Calculated properties

GGA-PBEsol run on monoclinic Na2MnSiO4 (Pc, No. 7), Sr at the Na position (site 1 of 2), sublattice concentration 1/8 (remark: doubtful: the moment doesn't fit the electron count, so bands are partly filled on this k-mesh) finished: net spin moment of the cell = 20.11 μB, largest spin moment on one atom = 4.052 μB
r2SCAN meta-GGA run on cubic Mg4HfSnO8 (F-43m, No. 216), In at the Sn position, sublattice concentration 1/4 finished: net spin moment of the cell = 1 μB, largest spin moment on one atom = 0.130 μB
HSE06 hybrid DFT run on tetragonal rutile VO2, Ti at the vanadium position, sublattice concentration 1/8 finished: net spin moment of the cell = 7 μB, largest spin moment on one atom = 0.907 μB
r²SCAN+rVV10 run on rutile TiO2, Ir at the Ti position, sublattice concentration 1/8 finished: net spin moment of the cell = 1 μB, largest spin moment on one atom = 0.505 μB
r2SCAN meta-GGA run on Al5As4Sb (Cm), neutral Sb vacancy, 50-atom cell finished: net spin moment of the cell = 1 μB, largest spin moment on one atom = 0.105 μB
r²SCAN+D3(BJ)-ATM run on monoclinic TiAl2Cl8 (C2/c, No. 15), neutral Al vacancy, calculated in a cell of 44 atoms finished: net spin moment of the cell = 5 μB, largest spin moment on one atom = 1.562 μB
r2SCAN meta-GGA run on monoclinic MgZn2S2Se (Cm, No. 8), neutral Zn vacancy (next to 2 S and 2 Se), calculated in a cell of 36 atoms finished: net spin moment of the cell = 2 μB, largest spin moment on one atom = 0.353 μB
r2SCAN meta-GGA run on monoclinic Cs2RbInI4 (P2/m, No. 10), neutral In vacancy, calculated in a cell of 32 atoms finished: net spin moment of the cell = 1 μB, largest spin moment on one atom = 0.167 μB
HSE06 hybrid DFT run on Pb3Hf2TiO9 (P3m1), neutral Ti-on-Pb antisite (site 1 of 3), 30-atom cell finished: net spin moment of the cell = 2 μB, largest spin moment on one atom = 1.468 μB
GGA-PBEsol run on orthorhombic perovskite SrZrO3 (Pnma, No. 62), Ag at the Zr position, sublattice concentration 1/8 (remark: doubtful) finished: net spin moment of the cell = 0.111 μB, largest spin moment on one atom = 0.039 μB
GGA-PBEsol run on NaCl-type NpS, neutral Np vacancy, calculated in a cell of 32 atoms (remark: doubtful) finished: net spin moment of the cell = 59.14 μB
r²SCAN+D3(BJ) run on Mg3ZnO4 (Cm), Li substituting for Mg (site 1 of 3), 1 in 12 finished: net spin moment of the cell = 0.999 μB, largest spin moment on one atom = 0.163 μB
GGA-PBEsol run on orthorhombic Hf2TiGeO8 (Pmmm, No. 47), neutral O vacancy (next to 1 Hf and 2 Ti), calculated in a cell of 36 atoms (remark: doubtful: the moment doesn't fit the electron count, so bands are partly filled on this k-mesh) finished: net spin moment of the cell = 0.778 μB, largest spin moment on one atom = 0.290 μB
GGA-PBEsol run on trigonal BaFeS2O8 (P-3, No. 147), neutral Cu interstitial, calculated in a cell of 36 atoms finished: net spin moment of the cell = 11 μB, largest spin moment on one atom = 3.244 μB
r2SCAN meta-GGA run on tetragonal BaLa2S4 (I-42d, No. 122), Rb at the Ba position, sublattice concentration 1/4 finished: net spin moment of the cell = 0.951 μB, largest spin moment on one atom = 0.086 μB
GGA-PBEsol run on Ru2Co2PtAl5 (P4mm), neutral Al vacancy (site 2 of 5), 40-atom cell (remark: doubtful) finished: net spin moment of the cell = 0.000 μB
GGA-PBEsol run on orthorhombic Sr2GeO4 (Ama2, No. 40), Y at the Sr position (15-fold site), sublattice concentration 1/8 finished: net spin moment of the cell = 1 μB, largest spin moment on one atom = 0.179 μB
LC-ωPBE run on 2H delafossite AgAlO2, Pt at the Ag position, sublattice concentration 1/8 (remark: doubtful) finished: net spin moment of the cell = 0.500 μB, largest spin moment on one atom = 0.267 μB
GGA-PBEsol run on tetragonal YMnPt6 (P4/mmm, No. 123), Zn at the Pt position (next to 4 Mn and 8 Pt), sublattice concentration 1/24 (remark: doubtful) finished: net spin moment of the cell = 16.43 μB
AM05 run on cubic antiperovskite Ca3GeO, Sc at the Ca position, sublattice concentration 1/24 (remark: doubtful) finished: net spin moment of the cell = 0.177 μB, largest spin moment on one atom = 0.048 μB
r²SCAN+D4 run on rhombohedral Ga4AlP3As2 (R3m, No. 160), Cd at the Ga position (site 1 of 4), sublattice concentration 1/16 (remark: doubtful: the moment doesn't fit the electron count, so bands are partly filled on this k-mesh) finished: net spin moment of the cell = 0.556 μB, largest spin moment on one atom = 0.093 μB
v2-sregTM run on trigonal Ti2Mo2S7Te (P3m1, No. 156), neutral S vacancy (site 4 of 7), calculated in a cell of 36 atoms (remark: doubtful) finished: net spin moment of the cell = 2.148 μB
r2SCAN meta-GGA run on tetragonal MgCdZn2S4 (I-42m, No. 121), Cu at the Zn position, sublattice concentration 1/8 finished: net spin moment of the cell = 1 μB, largest spin moment on one atom = 0.388 μB
GGA-PBEsol run on tetragonal Ag2HgBr4 (I-42m, No. 121), neutral antisite Br on the Hg sublattice, calculated in a cell of 35 atoms finished: net spin moment of the cell = 0.928 μB, largest spin moment on one atom = 0.078 μB